Calculated properties

Mg3Cu2Zn7 [R-3m, #166] / DFT (r2SCAN) / lightness (L*): 89 / CIELAB a* (+ red, − green): 3 / b* coordinate in CIELAB colour space: 0.00 / C*_ab: 3
Pd2P [Fm-3m, #225] / DFT (r2SCAN) / lightness (L*): 75 / CIELAB a* (+ red, − green): 4 / b* coordinate in CIELAB colour space: 23 / C*_ab: 24
Sc2TiMnSi2 [P-4m2, #115] / DFT (r2SCAN) / lightness (L*): 75 / CIELAB a* (+ red, − green): -1 / b* coordinate in CIELAB colour space: 2 / C*_ab: 2
Pd2Au2Zn [C2/m, #12] / DFT (r2SCAN) / lightness (L*): 80 / CIELAB a* (+ red, − green): 1 / b* coordinate in CIELAB colour space: 5 / C*_ab: 5
Mg6AlBi [Amm2, #38] / DFT (r2SCAN) / lightness (L*): 93 / CIELAB a* (+ red, − green): 0.00 / b* coordinate in CIELAB colour space: 0.00 / C*_ab: 1
Ti4Ru7Sb6 [Im-3m, #229] / DFT (r2SCAN) / lightness (L*): 80 / CIELAB a* (+ red, − green): -4 / b* coordinate in CIELAB colour space: 3 / C*_ab: 5
Mg2Ni3Sn [R-3m] / DFT (r2SCAN) / lightness (L*): 78 / CIELAB a* (+ red, − green): 3 / b* coordinate in CIELAB colour space: 4 / C*_ab: 6
La2Cu4GaAl3 [P-4m2, #115] / DFT (r2SCAN) / lightness (L*): 76 / CIELAB a* (+ red, − green): 1 / b* coordinate in CIELAB colour space: 1 / C*_ab: 1
BaYPt2 [P4/mmm, #123] / DFT (r2SCAN) / lightness (L*): 76 / CIELAB a* (+ red, − green): 1 / b* coordinate in CIELAB colour space: -3 / C*_ab: 3
LaMg2Zn [Cmcm, #63] / DFT (r2SCAN) / lightness (L*): 88 / CIELAB a* (+ red, − green): -3 / b* coordinate in CIELAB colour space: 0.00 / C*_ab: 3
Sr2Pt8P [Amm2, #38] / DFT (r2SCAN) / lightness (L*): 82 / CIELAB a* (+ red, − green): 0.00 / b* coordinate in CIELAB colour space: 5 / C*_ab: 5
Pd5Ge [C2/m] / DFT (r2SCAN) / lightness (L*): 83 / CIELAB a* (+ red, − green): 0.00 / b* coordinate in CIELAB colour space: 6 / C*_ab: 6